{"compound": "NaMgSb", "space_group": "F-43m", "method": "DFT (r2SCAN)", "highest longitudinal piezoelectric stress constant [C/m²]": 0.65, "largest d33 over all crystal orientations [pC/N]": 14.2, "maximum longitudinal piezoelectric voltage coefficient [mV m/N]": 117.8, "maximum shear-mode piezoelectric charge coefficient [pC/N]": 24.6, "hydrostatic piezoelectric charge coefficient [pC/N]": 0.0, "highest piezoelectric coupling k² for thickness-longitudinal vibration [%]": 5.7}